Computed values

[DFT-PBE] cadmium(II) selenide (CdSe) (space group #194) (remark: doubtful): density of states within about 0.2 eV of the Fermi energy = 0.018 states/eV per atom
[DFT-r2SCAN] PbSrTi2O6 (space group Fm-3m): volume per atom = 12.1 Å³/atom
[PBE0] Cd5S3Se2 (space group R3m), -1% biaxial strain in the (0001) plane: calculated Eg = 2.27 eV
[PBE0@PBE] wurtzite AlAs (space group P63mc): calculated Eg = 3.02 eV [expt.: AlAs (zincblende, F-43m): band gap = 2.13 eV (300 K)]